B2GP-PLYP-D3(BJ)//ωB97X-D3(BJ) run on gas-phase dissociative electron attachment e⁻ + StBu → (CH3)2CS⁻ + CH3, parent molecule: tert-butanethiyl radical (remark: not checked against measurements) finished: thermochemical reaction threshold ΔE(0 K) = 1.08 eV
ωB97M-V//ωB97X-D3(BJ) run on gaseous GeFI3, name: fluorotriiodogermane (remark: not checked against measurements; probably a little low, as the bonds to iodine come out too short) finished: VEA = 1.46 eV, vertical electron detachment energy of the anion = 3.19 eV
rev-vdW-DF2 with HSE06 band edges run on ferroelectric LiNbO3 (R3c), interstitial Na, with the pure elements as reservoirs (remark: a lower state may be missing; the guest may have taken a host atom's site; not checked against measurements) finished: formation energy with the Fermi level at midgap = -1.45 eV, equilibrium charge state for a mid-gap Fermi level = 1 e
LAK + Landauer transport run on asymmetric Σ3 [1-10] tilt boundary of a (110)/(114) bicrystal of bcc Ta (remark: the same calculation in r2SCAN missed its lab check; may depend on the cell's size) finished: areal resistance = 1.39 fΩ m², mean electron reflection probability for incidence from the (110) grain = 69.3 %, mean electron reflection probability for incidence from the (114) grain = 69.9 %, specific Landauer conductance (per unit area) = 0.5013 ×10¹⁵ S/m²
DFT-PBEsol run on tetragonal (P42/nmc) Hf0.5Zr0.5O2 co-doped with 6.25 at.% Y and 6.25 at.% Ta (cation basis), film constrained in plane to the (001) net of the polar phase, biaxially strained by -2%, own lowest-energy orientation, alloy modeled by one Hf14Zr14Y2Ta2O64 SQS (remark: not checked against measurements) finished: calculated E_g (counting any defect levels) = 3.8 eV
r2SCAN+rVV10 run on previously adsorbate-free (100) face of MgO loaded with 11.4 HCl per square nanometer, lateral cell area of 1.41 nm² (remark: a rebuilt layer, which a real surface needn't reach) finished: Q_Bader (mean) of added H bound to 1 O = 0.59 e, average H–O distance for added H with 1 bonded O neighbours = 0.974 Å
r2SCAN+rVV10 run on tricarbonyl(1,3-cyclohexadiene)ruthenium adsorbed on Si(100)-(2×1), with one OH and one H on each dimer, and every OH on the same side of the row, non-dissociative adsorption, θ = 0.85 nm⁻² finished: deformation energy of the substrate = 0.10 eV, deformation energy of the adsorbate = 0.01 eV, interaction energy of the deformed adsorbate and surface = -0.74 eV, non-local van der Waals contribution to the adsorption energy = -0.41 eV
r2SCAN+rVV10 run on one Bi atom on suspended single-layer 1H-WS2 with a vacancy cluster of one W plus three nearest-neighbour S atoms, cut from the top face, adsorbed from below (remark: this method missed its lab check) finished: h above the central plane of the sheet = -2.29 Å
PBE0-D3(BJ)//ωB97X-D3(BJ) run on dissociation of RhOF into RhF and O in the gas phase (remark: not checked against measurements) finished: D_0 = 4.11 eV
DFT-r2SCAN run on amorphous mixed oxide of indium, gallium and zinc in the atomic proportions 2:2:1, Ga atom (bonded to 4 O at 1.82 to 1.87 Å) (the higher in coupling of 2 such), pristine, quenched model 8 (remark: such values missed their lab check; a learned potential made the glass) finished: ⁷¹Ga NMR quadrupolar coupling parameter C_Q = 19.6 MHz, EFG tensor asymmetry = 0.52
LAK on r2SCAN geometries run on InAs (space group F-43m) doped with 5.6×10²⁰ cm⁻³ Si occupying 3.12% of the In sublattice, ordered neutral dopants, r2SCAN+rVV10 lattice parameters of the pristine host, spin-orbit coupling neglected (remark: not checked against measurements) finished: rms electron–impurity matrix element times supercell volume at momentum transfer 0.90 Å⁻¹, 1.27 eV from the band edge = 220 eV Å³
r2SCAN + T-matrix and Boltzmann transport run on cubic aluminium phosphide, Cl at the P position (Cl_P), q = +2, defect density 1×10²⁰ cm⁻³, without phonon-carrier scattering (remark: this method missed its lab check on dopants that give free carriers; the defect's scattering is probably a little low) finished: reduction in lattice thermal conductivity at 300 K = 51 %, extra thermal resistivity at T = 300 K = 10 m K/kW
DFT-r2SCAN run on InP (F-43m) with C on 1.56% of the P sites (3.1×10²⁰ cm⁻³), periodic array of neutral dopants, at the undoped r2SCAN+rVV10 lattice (remark: not checked against measurements) finished: average relative change in lattice parameter for an unconstrained cell = -0.218 %, dopant lattice expansion coefficient β = (Δa/a)/N = -7.12 Å³, calculated band gap change due to dopant-induced lattice strain alone = 0.038 eV
r2SCAN on r2SCAN+rVV10 geometries run on a free-standing (001) film of 6 cation layers cut from polar orthorhombic (Pca21) Hf0.5Zr0.5O2, polar axis c, Hf and Zr in alternate planes, 1×2 cell, with 2 × (OH⁻ added on the positive face and H⁺ added on the negative face), doped with 2 La for Hf and 1 O vacancy per 53 Å² cell, dopants in the outermost cation layer at the polarization's positive face (remark: the same calculation in r2SCAN+rVV10 missed its lab check; includes a lasting rearrangement of the host; the doped film is only metastable with the dopants in the middle) finished: seg. energy w.r.t. mid-film (negative means favorable) = -1.166 eV per La
r2SCAN on r2SCAN+rVV10 geometries run on phosphosilicate glass (PSG) with P:Si = 1:8 (Si32P4O74 model), reaction P-O + HCl → P-Cl + H-O of one molecule with one P-O bond, single representative site, bond length 1.56 Å, bond angle 144° at the leaving O, nearest neighbors 4 O for the attacked P and 1 P and 1 Si for the leaving O (remark: the same calculation in r2SCAN+rVV10 missed its lab check on reaction energies; the glass is a bond-switching model) finished: energy of the product minus that of the free molecule plus the empty glass = 0.82 eV
LAK + Landauer transport run on fcc Ir(111)/O/fcc Ir(111) junction with 6.9 O atoms per nm², from bottom to top, no twist between close-packed directions, aligned leads (remark: the same calculation in r2SCAN missed its lab check on sharp joins of pure metals; an idealized interface) finished: areal resistance = 0.362 fΩ m², average reflection probability R = 40.3 %, specific Landauer conductance (per unit area) = 1.111 ×10¹⁵ S/m²